Simulation summary

* orthorhombic Au₂POF₅ [Imm2], lattice parameters set to Ag₂POF₅ values: PBEsol (remark: doubtful) mean distance from the Au site to its first shell of neighbours 2.070 Å
* Au2S [P21/m]: PBEsol mean distance from the Au site to its first shell of neighbours 2.485 Å